First-principles data

With HISS, we obtain for a self-trapped hole center in the peroxide configuration (q = +2) in a low-density (4.75 g/cm³) a-InGaZnO<sub>4</sub> model (Fermi level at the conduction band minimum, against the perfect film) (remark: a learned potential made the glass; not checked against measurements, and a related check on crystals missed) a standard deviation over sites at the top of the valence band of the formation energy (charge +2) of 0.28 eV.